DFT results

alpha-quartz SiO₂ in P3₂21, Sn_Si-Hᵢ complex, energetically preferred configuration in each charge state by DD-r2SCAN (remark: the supercell may bias an open shell's anisotropy; not checked against measurements) => slope of the defect formation energy versus biaxial strain in the (001) plane (tensile positive) for charge state 0 -147 meV/%, minimum ∂E_form/∂ε over orientations, uniaxial tension along [100] with lateral relaxation, charge state 0 -85 meV/%, maximum ∂E_form/∂ε over orientations, uniaxial tension along [100] with lateral relaxation, charge state 0 -30 meV/%
β-Ga₂O₃, Ti_Ga-Va_Ga complex, energetically preferred configuration in each charge state by DD-r2SCAN (remark: the spin is unsure; the supercell may bias an open shell's anisotropy; not checked against measurements) => gradient of formation energy against tensile biaxial strain, (001) plane, charge +1, p-type limit (EF at VBM) 76 meV/%, strain derivative of the defect formation energy under uniaxial tension along [100], charge state +1, Fermi level at the VBM -26 meV/%